DFT results

## Al₇BN₈ (Cm)
r2SCAN+rVV10 results
ΔHf: -1.51 eV per atom

## Zn₂Ta₂O₇ (C2), no spin
r2SCANh results
ΔHf: -2.52 eV per atom

## Ti₂ReIn (P4/mmm)
r²SCAN results
ΔHf: -0.42 eV per atom

## MgZr₂In₅ (Pbam)
r²SCAN results
ΔHf: -0.34 eV per atom